First-principles data

Crystal, Space group, System, Method, Remark, Result
InYOTe2, P4/nmm, -, MACE-MPA-0 (machine-learned potential), -, Hill-averaged shear modulus GH 18.25 GPa; E_VRH 46.06 GPa; elastic constant C11 95.28 GPa; elastic constant C12 33.91 GPa; elastic constant C13 9.84 GPa; elastic constant C33 35.77 GPa
Li2ZnSi, F-43m, -, vdW-DF-cx, -, Hill-averaged shear modulus GH 46.05 GPa; E_VRH 106.7 GPa; elastic constant C11 89.93 GPa; elastic constant C12 33.24 GPa; elastic constant C44 63.76 GPa; Poisson's ratio (Voigt–Reuss–Hill average) 0.159
YCaSe2, Imma, -, PET-OMat-S (machine-learned potential), -, Hill-averaged shear modulus GH 35.87 GPa; E_VRH 89.71 GPa; maximum zone-centre phonon frequency ω_max of the modelled cell 215.2 cm-1; energy per atom referenced to the P4/mmm atomic arrangement -2.967 meV per atom; Poisson's ratio (Voigt–Reuss–Hill average) 0.250; longitudinal sound speed in the polycrystalline material 4.748 km s⁻¹
InAg8, I4/mmm, -, PET-OMAD-S (machine-learned potential), -, Hill-averaged shear modulus GH 35.94 GPa; E_VRH 96.96 GPa; elastic constant C11 161.7 GPa; elastic constant C12 68.41 GPa; elastic constant C13 89.91 GPa; elastic constant C33 141.7 GPa
Pb7Se3Te4, R-3m, R-3m order with 43% unlike pairs, MACE-MPA-0 (machine-learned potential), -, Hill-averaged shear modulus GH 21.30 GPa; E_VRH 54.41 GPa; energy per atom referenced to the R3m atomic arrangement -0.751 meV per atom; Poisson's ratio (Voigt–Reuss–Hill average) 0.277; longitudinal sound speed in the polycrystalline material 2.964 km s⁻¹; polycrystalline transverse sound velocity 1.646 km s⁻¹
Y4SiGeTe2, Imma, "62% unlike-species pairs, Imma ordering", PET-OMAD-S (machine-learned potential), -, Hill-averaged shear modulus GH 36.26 GPa; E_VRH 90.55 GPa; maximum zone-centre phonon frequency ω_max of the modelled cell 292.6 cm-1; energy per atom referenced to the P2/m atomic arrangement 40.05 meV per atom; Poisson's ratio (Voigt–Reuss–Hill average) 0.249; longitudinal sound speed in the polycrystalline material 4.396 km s⁻¹
AlInBa2, R3m, -, PET-OMat-S (machine-learned potential), -, Hill-averaged shear modulus GH 6.05 GPa; E_VRH 14.60 GPa; elastic constant C11 49.35 GPa; elastic constant C12 11.69 GPa; elastic constant C13 -0.21 GPa; elastic constant C33 3.07 GPa
ZrW2TaSi4, C2/m, -, PET-OMat-S (machine-learned potential), -, Hill-averaged shear modulus GH 52.75 GPa; E_VRH 143.2 GPa; Poisson's ratio (Voigt–Reuss–Hill average) 0.357; longitudinal sound speed in the polycrystalline material 4.911 km s⁻¹; polycrystalline transverse sound velocity 2.317 km s⁻¹; Debye temperature ΘD from the average sound velocity 308.8 K
Sc3Ni2Cu, P-3m1, -, MACE-MPA-0 (machine-learned potential), -, Hill-averaged shear modulus GH 43.40 GPa; E_VRH 113.5 GPa; elastic constant C11 154.2 GPa; elastic constant C12 68.44 GPa; elastic constant C13 71.78 GPa; elastic constant C33 150.2 GPa
Cu5W, P-62m, -, PET-OMat-S (machine-learned potential), -, Hill-averaged shear modulus GH 53.38 GPa; E_VRH 144.0 GPa; elastic constant C11 248.3 GPa; elastic constant C12 150.4 GPa; elastic constant C13 90.16 GPa; elastic constant C33 273.1 GPa
ZnHg4Se2Te3, R3m, -, SevenNet-0 (machine-learned potential), -, Hill-averaged shear modulus GH 8.61 GPa; E_VRH 23.95 GPa; elastic constant C11 46.56 GPa; elastic constant C12 29.14 GPa; elastic constant C13 29.29 GPa; elastic constant C33 61.52 GPa
Hf2TiZr3Ge4, Amm2, -, PET-MAD-S 1.6 (machine-learned potential), -, Hill-averaged shear modulus GH 68.35 GPa; E_VRH 170.3 GPa; Poisson's ratio (Voigt–Reuss–Hill average) 0.246; longitudinal sound speed in the polycrystalline material 4.858 km s⁻¹; polycrystalline transverse sound velocity 2.821 km s⁻¹; Debye temperature ΘD from the average sound velocity 350.9 K
Ga2Sc3N5, C2/m, -, SevenNet-l3i5 (machine-learned potential), -, Hill-averaged shear modulus GH 110.7 GPa; E_VRH 282.1 GPa; Poisson's ratio (Voigt–Reuss–Hill average) 0.274; longitudinal sound speed in the polycrystalline material 8.270 km s⁻¹; polycrystalline transverse sound velocity 4.612 km s⁻¹; Debye temperature ΘD from the average sound velocity 687.7 K
InZn7Ba2, P-4m2, -, PET-OMat-S (machine-learned potential), doubtful: it relaxed to a cell whose proportions differ from the given one's by over 8%, Hill-averaged shear modulus GH 13.88 GPa; E_VRH 37.16 GPa; elastic constant C11 55.44 GPa; elastic constant C12 28.01 GPa; elastic constant C13 33.09 GPa; elastic constant C33 46.95 GPa
AuPtMo, Cmmm, using the MoPdPt cell parameters, EAM (force field), -, Hill-averaged shear modulus GH 40.91 GPa; E_VRH 115.5 GPa; Poisson's ratio (Voigt–Reuss–Hill average) 0.412; longitudinal sound speed in the polycrystalline material 3.950 km s⁻¹; polycrystalline transverse sound velocity 1.527 km s⁻¹; Debye temperature ΘD from the average sound velocity 207.2 K
Al2In2PbSrTe8, P422, -, PET-MAD-S 1.6 (machine-learned potential), -, Hill-averaged shear modulus GH 13.73 GPa; E_VRH 34.93 GPa; elastic constant C11 37.79 GPa; elastic constant C12 20.85 GPa; elastic constant C13 13.67 GPa; elastic constant C33 60.06 GPa
PtSbSe, Pmn21, -, PET-OMAD-S (machine-learned potential), -, Hill-averaged shear modulus GH 24.04 GPa; E_VRH 66.81 GPa; energy difference ΔE with respect to the P213 phase 27.98 meV per atom; Poisson's ratio (Voigt–Reuss–Hill average) 0.389; longitudinal sound speed in the polycrystalline material 3.657 km s⁻¹; polycrystalline transverse sound velocity 1.557 km s⁻¹
Li9NTe3, Pm-3m, -, BEEF-vdW, -, Hill-averaged shear modulus GH 27.24 GPa; E_VRH 65.32 GPa; elastic constant C11 69.12 GPa; elastic constant C12 19.73 GPa; elastic constant C44 29.08 GPa
Ba2HfSTe2Se, Immm, -, PET-MAD-S 1.6 (machine-learned potential), -, Hill-averaged shear modulus GH 25.27 GPa; E_VRH 64.08 GPa; Poisson's ratio (Voigt–Reuss–Hill average) 0.268; longitudinal sound speed in the polycrystalline material 3.651 km s⁻¹; polycrystalline transverse sound velocity 2.056 km s⁻¹; Debye temperature ΘD from the average sound velocity 213.4 K
Hf2SiGe, Pmmm, -, PET-OMAD-S (machine-learned potential), -, Hill-averaged shear modulus GH 39.65 GPa; E_VRH 107.5 GPa; Poisson's ratio (Voigt–Reuss–Hill average) 0.355; longitudinal sound speed in the polycrystalline material 4.064 km s⁻¹; polycrystalline transverse sound velocity 1.924 km s⁻¹; Debye temperature ΘD from the average sound velocity 247.1 K
Ti3Fe4Ga, P4/mmm, -, DFT-PBEsol, -, Hill-averaged shear modulus GH 102.3 GPa; E_VRH 264.0 GPa; elastic constant C11 385.0 GPa; elastic constant C12 125.3 GPa; elastic constant C13 119.8 GPa; elastic constant C33 390.5 GPa
YGeTaO6, P42nm, -, SevenNet-0 (machine-learned potential), -, Hill-averaged shear modulus GH 79.00 GPa; E_VRH 206.7 GPa; elastic constant C11 235.3 GPa; elastic constant C12 146.5 GPa; elastic constant C13 121.9 GPa; elastic constant C33 385.6 GPa
CuPtK5O2, P4/mmm, using the K5PtAuO2 cell parameters, DFT-r2SCAN, -, Hill-averaged shear modulus GH 13.39 GPa; E_VRH 34.20 GPa; elastic constant C11 53.27 GPa; elastic constant C12 5.86 GPa; elastic constant C13 8.95 GPa; elastic constant C33 81.20 GPa
Ba7Y3O2, Cmmm, on the lattice of Ba7In3O2, SevenNet-l3i5 (machine-learned potential), -, Hill-averaged shear modulus GH 7.01 GPa; E_VRH 19.33 GPa; Poisson's ratio (Voigt–Reuss–Hill average) 0.379; longitudinal sound speed in the polycrystalline material 2.667 km s⁻¹; polycrystalline transverse sound velocity 1.179 km s⁻¹; Debye temperature ΘD from the average sound velocity 121.6 K